Cl6 Fr1 H1 (C2/m) by r2SCAN+rVV10 -> mean Bader basin volume (Fr) 42.1 Å³, mean Bader basin volume (H) 2.4 Å³, mean Bader basin volume (Cl) 30.0 Å³